Relaxed structures from a DFT study of tricarbonyl(1,3-cyclohexadiene)ruthenium adsorbed on Si0.5Ge0.5(100)-(2×1), with one H on each dimer atom

They can include metastable forms and reference structures, such as a clean host or a free molecule. Learned potentials proposed many of the starting structures, and made any amorphous part.

A slab (C9Ge28H32O3RuSi28), relaxed in r2SCAN+rVV10 with the first 32 atoms held:
101
Lattice="11.0667 0 0 0 11.0667 0 0 0 32" pbc="T T F"
H 3.598 0.842 5.015
H 9.121 0.841 5.006
H 4.704 1.916 5.021
H 10.257 1.954 5.036
H 0.807 3.582 5.037
H 6.372 3.599 5.017
H 1.93 4.685 5.029
H 7.483 4.721 5.046
H 9.133 6.326 5.044
H 3.584 6.371 5
H 4.724 7.489 5.036
H 10.237 7.505 5.044
H 0.831 9.102 5.049
H 6.342 9.119 5.042
H 1.928 10.234 5.017
H 7.467 10.225 5.018
Ge 2.767 0 5.959
Ge 8.3 0 5.959
Si 0 2.767 5.959
Ge 5.533 2.767 5.959
Ge 2.767 5.533 5.959
Si 8.3 5.533 5.959
Si 0 8.3 5.959
Si 5.533 8.3 5.959
Si 1.383 1.383 7.343
Ge 6.917 1.383 7.343
Si 4.15 4.15 7.343
Ge 9.683 4.15 7.343
Si 1.383 6.917 7.343
Si 6.917 6.917 7.343
Ge 4.15 9.683 7.343
Ge 9.683 9.683 7.343
Si 2.724 2.806 8.674
Si 0.05 5.511 8.701
Ge 5.535 5.533 8.722
Ge 2.753 8.278 8.742
Si 8.258 8.303 8.688
Si 5.551 11.046 8.713
Ge 11.065 0.046 8.761
Ge 8.333 2.74 8.788
Ge 4.12 1.383 9.982
Ge 9.664 6.898 9.983
Si 1.365 4.125 10.133
Si 6.934 4.162 10.063
Si 1.397 9.703 10.058
Si 9.716 1.4 10.232
Ge 4.163 6.919 10.222
Ge 6.908 9.668 10.168
Ge 5.534 2.772 11.366
Si 8.284 5.542 11.358
Ge 11.05 8.322 11.357
Si 2.774 11.059 11.355
Si 0.037 2.765 11.585
Ge 2.726 5.488 11.61
Si 5.54 8.308 11.638
Ge 8.341 11.061 11.637
Si 1.466 1.29 12.82
Si 6.99 6.841 12.838
Si 4.087 9.776 12.838
Ge 6.827 1.437 12.937
Ge 4.219 4.073 12.945
Ge 9.635 4.24 12.86
Ge 1.285 6.983 12.918
Si 9.781 9.607 12.908
Si 0.526 10.581 14.045
Si 4.996 0.455 14.119
Ge 7.766 3.335 14.15
Si 6.056 5.083 14.102
Si 10.527 6.054 14.137
Ge 8.8 7.781 14.116
Ge 2.273 8.866 14.113
Ge 3.26 2.175 14.154
H 0.199 10.986 15.438
H 5.348 0.042 15.511
H 5.718 5.492 15.498
H 10.868 5.679 15.54
H 8.37 8.142 15.547
H 2.84 2.514 15.593
H 8.15 3.015 15.601
H 2.659 8.526 15.561
H 8.541 0.301 16.015
O 10.872 2.774 16.006
C 10.865 2.109 16.942
H 7.605 10.172 16.886
H 10.12 9.671 16.951
C 8.341 10.975 17.018
H 7.608 1.925 17.369
C 9.619 10.397 17.585
O 2.457 10.687 17.835
C 7.784 1.007 17.932
C 1.465 0.13 18.103
H 6.812 0.708 18.342
Ru 10.85 0.965 18.466
C 9.756 10.195 18.997
C 8.731 1.294 19.08
H 10.287 9.353 19.424
C 0.532 2.192 19.729
H 8.505 2.184 19.659
C 9.289 0.191 19.805
O 0.95 2.94 20.49
H 9.445 0.196 20.876

A slab (C9Ge28H32O3RuSi28), relaxed in r2SCAN+rVV10 with the first 32 atoms held:
101
Lattice="11.0667 0 0 0 11.0667 0 0 0 32" pbc="T T F"
H 3.598 0.842 5.015
H 9.121 0.841 5.006
H 4.704 1.916 5.021
H 10.257 1.954 5.036
H 0.807 3.582 5.037
H 6.372 3.599 5.017
H 1.93 4.685 5.029
H 7.483 4.721 5.046
H 9.133 6.326 5.044
H 3.584 6.371 5
H 4.724 7.489 5.036
H 10.237 7.505 5.044
H 0.831 9.102 5.049
H 6.342 9.119 5.042
H 1.928 10.234 5.017
H 7.467 10.225 5.018
Ge 2.767 0 5.959
Ge 8.3 0 5.959
Si 0 2.767 5.959
Ge 5.533 2.767 5.959
Ge 2.767 5.533 5.959
Si 8.3 5.533 5.959
Si 0 8.3 5.959
Si 5.533 8.3 5.959
Si 1.383 1.383 7.343
Ge 6.917 1.383 7.343
Si 4.15 4.15 7.343
Ge 9.683 4.15 7.343
Si 1.383 6.917 7.343
Si 6.917 6.917 7.343
Ge 4.15 9.683 7.343
Ge 9.683 9.683 7.343
Si 2.725 2.806 8.676
Si 0.049 5.513 8.703
Ge 5.533 5.535 8.722
Ge 2.755 8.278 8.74
Si 8.257 8.303 8.689
Si 5.549 11.045 8.715
Ge 11.065 0.046 8.76
Ge 8.332 2.741 8.785
Ge 4.118 1.381 9.987
Ge 9.663 6.899 9.986
Si 1.368 4.129 10.134
Si 6.934 4.163 10.058
Si 1.4 9.704 10.054
Si 9.713 1.399 10.228
Ge 4.165 6.924 10.222
Ge 6.901 9.663 10.172
Ge 5.539 2.772 11.362
Si 8.277 5.543 11.358
Ge 11.057 8.326 11.354
Si 2.77 11.055 11.362
Si 0.036 2.765 11.577
Ge 2.731 5.496 11.611
Ge 8.336 11.058 11.63
Si 5.534 8.306 11.653
Si 1.454 1.29 12.819
Ge 9.633 4.236 12.848
Ge 6.83 1.435 12.935
Ge 4.228 4.077 12.938
Si 6.987 6.834 12.851
Ge 1.289 6.991 12.923
Si 9.782 9.611 12.896
Si 4.077 9.777 12.855
Si 4.986 0.472 14.113
Ge 3.251 2.189 14.139
Si 6.071 5.06 14.11
Si 10.527 6.051 14.124
Ge 8.809 7.783 14.097
Ge 2.249 8.886 14.129
Si 0.498 10.598 14.067
Ge 7.784 3.317 14.159
H 5.33 0.091 15.514
H 5.723 5.429 15.512
H 10.858 5.662 15.529
H 8.402 8.174 15.522
H 0.151 11.008 15.46
H 2.829 2.533 15.576
H 8.19 2.99 15.605
O 5.404 8.157 15.6
H 2.609 8.548 15.583
C 5.891 8.58 16.548
O 8.454 0.259 16.829
H 7.739 6.087 16.986
C 7.788 10.556 17.356
H 9.259 7.917 17.69
H 5.666 5.877 17.972
C 7.797 6.306 18.056
C 8.351 7.7 18.244
Ru 6.705 9.194 18.151
H 8.499 5.577 18.478
C 6.415 6.17 18.712
C 5.34 10.434 18.675
O 4.506 0.09 18.983
C 5.989 7.468 19.364
H 6.423 5.376 19.468
C 8.215 8.356 19.513
H 4.964 7.495 19.721
H 8.981 8.994 19.937
C 6.941 8.231 20.114
H 6.687 8.775 21.016
